Computed values

crystal  system  theory  remark  O 1s binding energy shift without final-state effects, relative to the O average in the defect-free film [eV]  ΔEB(O 1s, initial state) with respect to the same site in the defect-free cell [eV]
a-GaZnO (Ga:Zn = 1:1)  O atom (bonded to 1 Ga and 3 Zn; 3.96 Å from the defect) at an O vacancy (charge 0; the missing O was bonded to 2 Ga and 1 Zn; nearest metals Zn at 1.4 Å, Ga at 1.7 Å, Ga at 3.0 Å, Ga at 3.1 Å and Ga at 3.4 Å)  r²SCAN  not checked against measurements; a learned potential made the glass; with the core hole its sign may differ  0.25  -0.07